{"formula": "Al₃Hf", "sg": "I4/mmm", "case": "isolated [100] wire in vacuum, 0.81 nm in diameter,, D0_22, 12-atom repeat unit (Al₉Hf₃)", "xc": "r²SCAN", "remark": "magnetic here, unlike the bulk, perhaps spuriously", "mean relative bond-length change Δd/d0 on relaxing the ideal bulk-truncated structure [%]": -2.3, "maximum internuclear distance across the wire [Å]": 6.5}
{"formula": "monoclinic HfO₂", "case": "lithium–carbon complex (Liᵢ–C_O), O site (4 × Hf, 2.14–2.25 Å), q = +1", "xc": "r²SCAN", "Bader charge on a single Hf atom at 3.7 Å from the defect centre [e]": 2.64, "Bader charge on a single O atom at 3.9 Å from the defect centre [e]": -1.34, "Bader charge on a single Hf atom at 3.9 Å from the defect centre [e]": 2.64, "Bader charge on a single O atom at 5.6 Å from the defect centre [e]": -1.33}
{"formula": "the gas-phase reaction HfI4 + Si(OSiH3)3 → HfI3 + SiI(OSiH3)3", "case": "second reactant: a molecular model of an E′ centre, which is a threefold Si with an unpaired electron; surface modeled: silica", "xc": "ωB97M-V//ωB97X-D3(BJ)", "remark": "not checked against measurements; strong spin-orbit coupling is left out", "Gibbs free energy of reaction at 100 °C and 1 bar [kJ/mol]": -10.0, "Gibbs free energy of reaction at 200 °C and 1 bar [kJ/mol]": -11.2, "Gibbs free energy of reaction at 300 °C and 1 bar [kJ/mol]": -12.6, "Gibbs free energy of reaction at 400 °C and 1 bar [kJ/mol]": -14.0}
{"formula": "clean InAs(001)-(2×4)β2", "case": "reaction Zn(C2H5)2(g) → ZnC2H5* + C2H5* (dissociative adsorption; ZnC2H5 goes to the As atom and C2H5 to the In atom) at a threefold atom at the trench's edge and the dimer atom that it bears (bare In and bare As), surface supercell of 2.96 nm²", "xc": "rev-vdW-DF2//r2SCAN+rVV10", "remark": "r2SCAN+rVV10 missed its lab check on barriers", "barrier height referenced to the adsorbed state [eV]": 0.42, "saddle-point energy relative to the separated reactants [eV]": -0.37, "reverse barrier [eV]": 0.59, "maximum uphill energy along the reaction pathway, from any state to any later one [eV]": 0.42}
{"formula": "Pca2₁ HfO₂ with 6.25% Ca on cation sites, compensated by vacancies on 3.12% of O sites", "case": "ε = 0% (biaxial), (111) film, Hf₃₀Ca₂O₆₂ SQS supercell, uniform P reversal, oxygen moving across the cation planes via a Pbcm structure", "xc": "r2SCAN+rVV10", "mean displacement of the anion sublattice relative to the cation sublattice [Å]": 0.697, "average dynamical charge per anion along the switching path [e]": -2.00}
{"formula": "a-GaZnO (Ga:Zn = 1:5)", "case": "Zn atom (bonded to 4 O; 3.54 Å from the defect) at an O vacancy holding two H (charge +2; as one H on metal and a hydroxyl; the missing O was bonded to 4 Zn; nearest metals Zn at 1.9 Å, Zn at 2.0 Å, Zn at 2.4 Å, Zn at 2.7 Å and Zn at 3.5 Å)", "xc": "HSE06 on r2SCAN geometries", "remark": "such values missed their lab check; a learned potential made the glass", "⁶⁷Zn C_Q [MHz]": 7.7}
{"formula": "amorphous In-Ga-Zn oxide (In:Ga:Zn = 3:1:1)", "case": "O atom (neighbours Ga at 1.90 Å (which has 4 O), In at 2.15 Å (5 O), In at 2.32 Å (6 O), In at 2.32 Å (6 O); 2.04 Å from the defect) at an O vacancy (charge +2; the missing O was bonded to 2 In and 1 Ga; nearest metals Ga at 1.8 Å, In at 2.0 Å, In at 2.5 Å, In at 3.4 Å and Zn at 3.5 Å), 1 eV broadening, energy scale calibrated to ZnO's measured peak", "xc": "LAK with a full core hole on r2SCAN geometries", "remark": "such values missed their lab check; a learned potential made the glass; includes a lasting rearrangement of the glass", "leading-edge position of the O K-edge XAS at σ_abs = 0.25 Mb [eV]": 531.88, "centre of gravity of the oxygen K-edge X-ray absorption spectrum over 528–548 eV [eV]": 538.28, "oxygen K-edge absorption peak energy (1st of 3 peaks) [eV]": 534.0, "photon energy of O K-edge absorption peak 2 of 3 [eV]": 538.8, "energy of the 3rd of 3 peaks in the O K-edge XAS spectrum [eV]": 544.3}
{"formula": "TiC", "sg": "Fm3̄m", "case": "potassium diffusion via vacancies, substituting for Ti, as a complex with a vacant Ti site", "xc": "RPBE on r2SCAN geometries", "remark": "not checked against measurements", "solute–vacancy binding energy (positive = attractive) [eV]": 4.25}
{"formula": "corundum (Al₂O₃)", "case": "hydrogen–zinc complex (Hᵢ–Zn_Al), total magnetic moment 1 μB for q = +1 and 0 μB for q = 0", "xc": "HSE06 + one-dimensional multiphonon theory", "remark": "such values missed their lab check badly, and real capture can be far faster", "direct nonradiative multiphonon hole capture cross section at room temperature, initial charge state 0 [cm²]": 1.2e-15, "direct nonradiative multiphonon hole capture cross section at T = 150 K, initial charge state 0 [cm²]": 1.7e-15, "direct nonradiative multiphonon hole capture cross section at T = 450 K, initial charge state 0 [cm²]": 1e-15, "hole capture coefficient Cp at room temperature by direct multiphonon capture, initial charge state 0 [cm³/s]": 9.7e-09, "Ea(σp) near 300 K, q = 0 before capture [eV]": -0.01}
{"formula": "gas-phase formation of Sn(CH₃O)₄ and HCl from Sn(CH₃O)₃Cl and CH₃OH by protonolysis", "xc": "transition-state theory with Eckart tunneling on r2SCAN-D4//ωB97X-D3(BJ)", "remark": "the same calculation in ωB97M-V missed its lab check on rates", "log10 of the high-pressure-limit rate constant (cm³ molecule⁻¹ s⁻¹) at 100 °C": -19.4, "log10 of the high-pressure-limit rate constant (cm³ molecule⁻¹ s⁻¹) at 200 °C": -18.0, "log10 of the high-pressure-limit rate constant (cm³ molecule⁻¹ s⁻¹) at 300 °C": -17.2, "log10 of the high-pressure-limit rate constant (cm³ molecule⁻¹ s⁻¹) at 400 °C": -16.8}
{"formula": "Sc adatom on free-standing 1L 1H-MoTe₂ with one V_Mo point defect", "xc": "rev-vdW-DF2 on r2SCAN+rVV10 geometries", "remark": "the same calculation in r2SCAN+rVV10 missed its lab check", "E_sheet + E_free atom − E_sheet+atom at the most stable site [eV]": 8.41, "saddle-point energy for permeation relative to the free atom [eV]": -4.01, "energy of the lowest-energy site referenced to the adatom on the pristine sheet [eV]": -6.70, "energy at the top of the pass-through path measured from the adatom state on the pristine monolayer [eV]": -2.30}
{"formula": "amorphous TiSi₂O₆ network", "case": "one NO molecule, at one cell's bottleneck, in a ring of 2 Ti, 4 Si and 6 O atoms, centred 1.88 Å from the nearest atom of the undisturbed glass, closest contact N to O 2.46 Å", "xc": "transition-state theory on r2SCAN+rVV10", "remark": "not checked against measurements; a learned potential made the glass; the search can miss sites where the gas takes an electron or reacts; uncertain by an order of magnitude or more; a real film may be far more permeable", "log10 of that cell's dilute-gas permeability in mol/(m s Pa) at 200 °C": -23.6, "log10 of that cell's dilute-gas permeability in mol/(m s Pa) at 400 °C": -21.2, "log10 of that cell's dilute-gas permeability in mol/(m s Pa) at 900 °C": -18.6}
{"formula": "TiSi₂", "sg": "Cmcm", "case": "cleavage fracture on (011) planes, C49 structure, a < c < b", "xc": "r²SCAN", "remark": "this method missed its lab check; leaves out plastic flow and lattice trapping", "Griffith K_Ic for the least tough crack-front direction [MPa m^0.5]": 0.99, "maximum Griffith mode-I fracture toughness over crack-front directions [MPa m^0.5]": 1.02}
{"formula": "gaseous Al(SiMe3)Cl", "case": "name: chloro(trimethylsilyl)aluminium", "xc": "binary-encounter-Bethe (BEB) theory on G0W0 levels//ωB97X-D3(BJ)", "remark": "not checked against measurements", "electron ionization (EI) cross-section peak energy [eV]": 62}
{"formula": "GaP(110) slab, otherwise clean", "case": "reaction H* + H* → H2(g) (recombinative desorption) at two top atoms that face each other across a trough (Ga-H and P-H), simulation cell of area 1.25 nm²", "xc": "r2SCAN+rVV10", "zero-point-energy contribution to the activation barrier [eV]": -0.12, "zero-point correction to the reaction energy to the separated products [eV]": -0.13}
{"formula": "zinc-blende ZnSe", "sg": "F-43m", "case": "Nb on Zn's site", "xc": "r²SCAN", "remark": "the spin is unsure", "number of singly occupied orbitals in the +3 charge state": 0.0, "number of singly occupied orbitals in the +2 charge state": 1, "number of singly occupied orbitals in the +1 charge state": 2, "number of singly occupied orbitals in the 0 charge state": 3, "on-site magnetic moment of Nb in the +2 charge state, integrated over the PAW sphere [μ_B]": 0.76, "on-site magnetic moment of Nb in the +1 charge state, integrated over the PAW sphere [μ_B]": 1.45}
{"formula": "RuO₄ on OH/H-terminated Ge(100)-(2×1), one of each per dimer, with the OH groups all on one side of the dimer row", "case": "coverage 0.78 per nm², reacted: RuO4H (with H from the surface, on Ge)", "xc": "HSE06-D3//r2SCAN+rVV10", "remark": "not checked against measurements; other products may be lower", "energy change on reactive adsorption of the gas-phase molecule (negative if exothermic) [eV]": -4.86}
{"formula": "clean NiAl(110)", "case": "ordered monolayer of the amine C18H39N (R-NH2 → RNH2*, R = octadecyl), packing density 4.33 molecules/nm², 1 per supercell", "xc": "optB88-vdW on rev-vdW-DF2 geometries", "remark": "not checked against measurements; noisy by about 0.05 eV", "substrate work function before coating [eV]": 4.92}
{"formula": "the gas-phase dissociation Ti(MeCp)H3⁻ → Ti(MeCp)H2 + H⁻", "xc": "ωB97M-V//ωB97X-D3(BJ)", "remark": "not checked against measurements", "ΔE_diss(0 K) [eV]": 2.76}
{"formula": "an O vacancy with added F near the interface of amorphous ZrO2 on amorphous Al2O3", "case": "1.9 Å into the amorphous Al2O3 from interface 1", "xc": "HSE06", "remark": "one site in one model; a lower structure may be missing; not checked against measurements", "reaction energy for defect passivation using F₂ molecules as source or sink of atoms, Fermi level at the middle of the amorphous ZrO₂ band gap (exothermic negative) [eV]": -3.13, "ΔE_pass for HF → passivated defect + 1/2 H₂, EF at midgap of a-ZrO₂ (negative = exothermic) [eV]": -0.22}
{"formula": "•Ge≡O3 defect near the GeO₂/Ge(001) interface", "case": "3.7 Å into the amorphous GeO2 from interface 2, total charge 0, reaction: Ge• + H2O → Ge-OH + H", "xc": "LC-ωPBE + transition-state theory with a kT/h prefactor", "remark": "one path at one site in one model; the released atom ends up bonded, not free; the reactants have a lower arrangement; not checked against measurements", "log10 kf (kf in s⁻¹, ZPE-corrected) at 125 °C": -6.1, "log10 kf (kf in s⁻¹, ZPE-corrected) at 400 °C": 1.9}
{"formula": "Zn5 cluster on Ta(110)", "case": "lowest in energy among the flat-lying isomers", "xc": "r2SCAN+rVV10", "minimum intra-cluster Zn-Zn bond length [Å]": 2.64, "nearest-neighbour distance to surface Ta [Å]": 2.65, "Σq_Bader over the cluster atoms [e]": -1.30, "μ_spin(cluster), Hirshfeld [μ_B]": 0.0, "cluster–substrate binding energy excluding the relaxation of the detached cluster (positive = bound) [eV]": 9.48}
{"formula": "amorphous SnO₂ network", "case": "reaction Sn-O + HCl → Sn-Cl + H-O of one molecule with one Sn-O bond, mean value for 3 representative bonds", "xc": "PBE0-D3(BJ) on r2SCAN+rVV10 geometries", "remark": "the same calculation in r2SCAN+rVV10 missed its lab check on reaction energies; a learned potential made the glass; the search is unsure in glasses with a metal; many such bonds gave no path; at some sites the attacked bond doesn't fully break; at some sites it includes a lasting rearrangement of the glass", "ΔrE relative to the infinitely separated molecule and glass, negative if exoergic [eV]": 2.01}
{"formula": "Pca2₁ ZrO₂ with 12.5% Y on cation sites, compensated by vacancies on 3.12% of O sites", "case": "εxx = εyy = 0% referred to the polar phase's (111) plane, this phase's own lowest-energy orientation, one SQS realization, Zr₂₈Y₄O₆₂", "xc": "r²SCAN", "remark": "not checked against measurements; a more distorted form of the stress-free polar phase is lower", "ΔE relative to the polar Pca2_1 film [meV per formula unit]": 0.0}
{"formula": "clean β-Si₃N₄(101̄0) surface", "case": "C atom (bonded to 3 H and C) of intact adsorbed EtSH, adsorbate coverage of 0.76 per nm²", "xc": "r2SCAN+rVV10", "internuclear distance of the carbon-hydrogen bond [Å]": 1.09, "length of the C–C bond [Å]": 1.51, "z coordinate relative to the highest non-hydrogen atom of the slab without adsorbate [Å]": 3.1}
{"formula": "the gas-phase protolysis MoO2BrI + HI → MoO2I2 + HBr", "xc": "ωB97M-V//ωB97X-D3(BJ)", "remark": "this method missed its lab check on activation energies", "enthalpy of the singlet transition state relative to the separated reactants at 298 K [kJ/mol]": 60.7}
{"formula": "Cl-terminated Si₀.₅Ge₀.₅(100)-(2×1) (one Cl per dimer atom)", "case": "O atom (bonded to O, and to Si of the surface; O-O 1.51 Å, O-surface Si 1.66 Å) of intact adsorbed O2, adsorbate coverage of 0.82 per nm²", "xc": "r2SCAN+rVV10", "remark": "one random arrangement of the alloy; at best metastable, as a reacted form is lower; a bond of the surface opens", "z coordinate relative to the highest non-hydrogen atom of the slab without adsorbate [Å]": -1.6}
{"formula": "otherwise H-saturated Ge(001)(2×1)", "case": "reaction SiHCl3(g) → SiHCl2* + Cl* (dissociative adsorption; SiHCl2 goes to the Ge atom and Cl to the B atom) at the two atoms of one dimer (bare Ge and bare B), surface supercell of 2.56 nm²", "xc": "transition-state theory on r2SCAN+rVV10", "remark": "this method missed its lab check on barriers", "log10 r (r in s⁻¹ per free site), from the gas phase at 1 Torr and 300 °C": -0.5, "log10 r (r in s⁻¹ per free site), from the gas phase at 1 Torr and 400 °C": -0.3, "log10 r (r in s⁻¹ per free site), from the gas phase at 1 Torr and 500 °C": -0.1, "log10 of the surface reaction rate constant in s⁻¹, starting from the adsorbed state, at 300 °C": 7.6, "log10 of the surface reaction rate constant in s⁻¹, starting from the adsorbed state, at 400 °C": 8.2, "log10 of the surface reaction rate constant in s⁻¹, starting from the adsorbed state, at 500 °C": 8.6}
{"formula": "encounter complex in the gas-phase protolytic reaction of In(CH₃)Cl₂ with HCl yielding InCl₃ and CH₄", "case": "singlet state", "xc": "ωB97M-V//ωB97X-D3(BJ)", "remark": "not checked against measurements", "enthalpy minus the summed enthalpies of the isolated reactants, all at 298 K [kJ/mol]": -28.7}
{"formula": "O_i near the a-HfO₂/a-In₂O₃ interface", "case": "2.5 Å from interface 1 in a-HfO₂, coordinated by 2 Hf and 1 O in the +2 charge state and by 3 Hf in the -2 charge state", "xc": "HSE06", "remark": "one site in one model", "net spin moment of the cell at charge +1 [μ_B]": 1, "shortest bond distance from the O atom, to a neighboring O, charge state +1 [Å]": 1.435, "IAO-based partial atomic charge on O at total charge +1 [e]": -0.43, "maximum on-site spin moment from Hirshfeld partitioning, on O, charge state +1 [μ_B]": 0.75}
{"formula": "adsorbed Pt monomer on compressively strained Ru(0001) (3%, biaxial)", "xc": "transition-state theory on RPBE with r2SCAN+rVV10's prefactor", "remark": "not checked against measurements", "hopping rate per path in the easiest direction at 25 °C [s⁻¹]": 1.1e+09, "hopping rate per path in the easiest direction at 100 °C [s⁻¹]": 4.8e+09, "hopping rate per path in the easiest direction at 250 °C [s⁻¹]": 2.5e+10, "hopping rate per path in the easiest direction at 400 °C [s⁻¹]": 6.3e+10}
{"formula": "SiHCl₃* → SiHCl₂* + Cl* on Si-terminated CoSi₂(111) with 3.4 EtCp nm⁻² preadsorbed", "case": "A = 1.49 nm²", "xc": "RPBE//rev-vdW-DF2", "remark": "not checked against measurements; the layer rearranges into a lower form than its reference; the layer has a lower arrangement that the search missed", "reaction energy relative to isolated adsorbed species, without coadsorbate interactions [eV]": 1.06}